Calculated properties

crystal  space group  case  method  electron effective mass m* [m₀]
hexagonal Pb$_2$KC$_2$O$_6$F  P6$_3$/mmc  two-dimensional structure, number of layers: 2  DFT-LDA  0.84